Calculated properties

According to RPBE//r2SCAN+rVV10, the reaction HfCpCl3 → Hf(C5H5)Cl2* + Cl* (HfCpCl3 = trichloro(cyclopentadienyl)hafnium) on bare Cu(111) (0.88 nm² cell) (remark: r2SCAN+rVV10 missed its lab check on barriers) has an activation energy from the adsorbed state of 0.11 eV and a transition-state energy relative to the separated reactants of 1.28 eV.

At the RPBE//r2SCAN+rVV10 level, the reaction O-H* + Hf(NMe2)4 → O-Hf(NMe2)3* + HNMe2 (first ligand exchange) on hydroxylated bixbyite In<sub>2</sub>O<sub>3</sub>(111) with 3.4 bridging OH/nm² (1.78 nm² simulation cell) (remark: r2SCAN+rVV10 missed its lab check on barriers; a barrierless path may exist; a lower path may exist) shows an activation barrier relative to the adsorbed state of 0.28 eV, a transition-state energy relative to the separated reactants of 0.74 eV, a ΔE‡_rev (adsorbed products) of 0.24 eV and an overall barrier height, largest energy difference between any state and a later, higher one, counting desorption of 0.74 eV.

At the ωB97M-V//r2SCAN+rVV10 with a CCSD(T) cluster correction level, the reaction SiH3* + H* → SiH2* + H2(g) (elimination from an adsorbed fragment; the group's H leaves with the other site's H, and its Si atom bonds to that site) at neighbouring atoms of two dimers in one row (Si-SiH3 and Si-H) on otherwise H-covered Si(001)-2×1 (2.36 nm² cell) (remark: not checked against measurements) shows an activation barrier of 3.55 eV and a ΔE‡_rev (adsorbed products) of 2.24 eV.

At the optB88-vdW//r2SCAN+rVV10 level, the reaction SiMe2(nBu)(NMe2) → C8H20NSi* + H* (by C-H scission, on the surface's metal atoms; SiMe2(nBu)(NMe2) = butyl(dimethylamino)dimethylsilane) on clean (100) surface of TiN (1.16 nm² periodic slab model) (remark: r2SCAN+rVV10 missed its lab check on barriers; crowded by its periodic images) shows an activation energy from the adsorbed state of 1.55 eV and a transition-state energy relative to the separated reactants of 0.04 eV.

At the rev-vdW-DF2//r2SCAN+rVV10 level, the reaction BH3(g) → BH2* + H* (dissociative adsorption) at the two atoms of one dimer (bare Si and bare Si) on clean Si(001)-2×1 with a single C atom at the nearest non-bonded equivalent surface site (2.36 nm² simulation cell) (remark: r2SCAN+rVV10 missed its lab check on barriers) shows an activation barrier relative to the adsorbed state of 0.06 eV, a transition-state energy relative to the separated reactants of -1.91 eV and a reverse activation barrier E<sub>a</sub>(rev) of 0.04 eV.

According to HSE06-D3(BJ)//r2SCAN+rVV10, the reaction SiMe3(OMe) → SiMe3* + OMe* (with further changes of bonds; SiMe3(OMe) = methoxytrimethylsilane) on a-HfO<sub>2</sub> with a surface OH coverage of 6.7 per nm² (1.19 nm² periodic slab model) (remark: r2SCAN+rVV10 missed its lab check on barriers; a lower path may exist; one patch of a glass that a learned potential made) has an activation energy from the adsorbed state of 1.40 eV and a transition-state energy relative to the separated reactants of 0.01 eV.

At the ωB97M-V//r2SCAN+rVV10 level, the reaction O-H* + Ru(tmm)(CO)3 → O-Ru(CO)3(tmm·H)* (Ru(tmm)(CO)3 = tricarbonyl(trimethylenemethane)ruthenium) on methylated amorphous SiO<sub>2</sub> with 2.8 Si-CH<sub>3</sub>/nm² and 1.4 OH/nm² (model of SiOCH) (1.45 nm² periodic slab model) (remark: r2SCAN+rVV10 missed its lab check on barriers; one patch of a glass that a learned potential made; the saddle may be that of another motion; the slab may have a lower form) shows an activation energy from the adsorbed state of 1.27 eV and a transition-state energy relative to the separated reactants of 0.63 eV.

At the RPBE//r2SCAN+rVV10 level, the etch step (*N)2(*NH)Si(OH) + HF(g) → (*N)2SiF(OH)···*NH2 (HF adding across the Si-N back bond (to *NH)) on β-Si3N4(0001) with 6.0 NH2 and 6.0 NH per nm² (1.50 nm² cell) (remark: r2SCAN+rVV10 missed its lab check on barriers; a higher saddle may lie on the way) shows an activation barrier relative to the adsorbed reactants of 1.64 eV, a transition-state energy relative to the separated reactants of 1.20 eV and a backward barrier of 0.21 eV.

At the r2SCAN+rVV10 level, the reaction CH3O3S* + H2 → MeSO3H + H* at a full inhibitor layer of methanesulfonic acid (bound by MeSO3H → CH3SO3* + ½ H2; 5.7 per nm²) on bare Ru(0001) (1.57 nm² cell) (remark: this method missed its lab check on layers' densities and losses; a higher saddle may lie on the way; the reference surface relaxed to a lower form) shows an activation energy from the adsorbed state of 1.57 eV and a transition-state energy relative to the separated reactants of 0.80 eV.

According to optB88-vdW//r2SCAN+rVV10, the reaction OH* + BuPO3H2 → O2P(OH)Bu* + H2O (BuPO3H2 = butylphosphonic acid) on amorphous WO<sub>3</sub> with an OH density of 4.1 nm⁻², as a model of native W oxide (1.46 nm² periodic slab model) (remark: r2SCAN+rVV10 missed its lab check on barriers; from a constrained structure, not a true saddle; one patch of a glass that a learned potential made) has an activation energy from the adsorbed state of 1.08 eV and a transition-state energy relative to the separated reactants of -0.66 eV.

At the rev-vdW-DF2//r2SCAN+rVV10 level, the reaction Si2H6(g) → Si2H5* + H* (dissociative adsorption) at the two atoms of one dimer (bare Si and bare Si) on clean Si<sub>0.75</sub>Ge<sub>0.25</sub>(001)-(2×1) at the in-plane lattice constant of Si (−1.0% strain) (2.36 nm² simulation cell) (remark: r2SCAN+rVV10 missed its lab check on barriers; one random arrangement of the alloy) shows an activation barrier relative to the adsorbed state of 0.25 eV, a transition-state energy relative to the separated reactants of -0.30 eV, a reverse activation barrier E<sub>a</sub>(rev) of 1.92 eV and an overall kinetic barrier (largest cumulative energy climb between any state and a later one) of 0.25 eV.

At the HSE06-D3(BJ)//r2SCAN+rVV10 level, the reaction H* + H* → H2(g) (recombinative desorption) at the two atoms of one dimer (Ge-H and Ge-H) on H-covered Ge(001)-2×1, strained by −1.5% in its plane (2.48 nm² cell) (remark: r2SCAN+rVV10 missed its lab check on barriers) shows an activation barrier of 2.25 eV and a ΔE‡_rev (adsorbed products) of 0.94 eV.

According to r2SCAN+rVV10, the reaction Ru(EtCp)2 → C14H17Ru* + H* (by C-H scission; Ru(EtCp)2 = bis(ethylcyclopentadienyl)ruthenium) on amorphous MoO3 with 4.1 OH per nm² (a model of molybdenum's native oxide) (1.46 nm² cell) (remark: this method missed its lab check on barriers; a lower path may exist; an electron probably moves on adsorption; its electronic state is in doubt; one patch of a glass that a learned potential made; the adsorbed molecule is an ion) has an activation energy from the adsorbed state of 1.54 eV.

According to r2SCAN+rVV10, the reaction S (adatom) + Ge (top layer) → S (top layer) + Ge (adatom) (an adatom's exchange into the top layer) on clean Ge-terminated Si(001)-(2×1) (2.36 nm² simulation cell) (remark: not checked against measurements; a spin crossing wasn't calculated; its electronic state is in doubt) has an activation barrier of 1.08 eV and a reverse activation barrier E<sub>a</sub>(rev) of 1.48 eV.

At the HSE06-D3(BJ)//r2SCAN+rVV10 level, the reaction O-SiMe3* + NH3 → O-H* + SiMe3(NH2) (inhibitor's displacement; following O-H* + SiMe3(NMe2) → O-SiMe3* + HNMe2; the grafted Si is bonded to one O of the surface) on hydroxylated alpha-Al<sub>2</sub>O<sub>3</sub> (0001) surface with 15.3 bridging OH groups per square nanometre (1.37 nm² simulation cell) (remark: not checked against measurements) shows an activation barrier relative to the adsorbed state of 2.26 eV, a transition-state energy relative to the separated reactants of 1.77 eV and a ΔE‡_rev (adsorbed products) of 1.94 eV.

At the rev-vdW-DF2//r2SCAN+rVV10 level, the reaction NH3 → NH2* + H* (dissociative adsorption) on Ir(111) surface, no adsorbates or surface termination groups (1.02 nm² simulation cell) (remark: r2SCAN+rVV10 missed its lab check on barriers) shows an activation barrier relative to the adsorbed state of 1.34 eV, a transition-state energy relative to the separated reactants of 0.11 eV and a reverse activation barrier E<sub>a</sub>(rev) of 0.91 eV.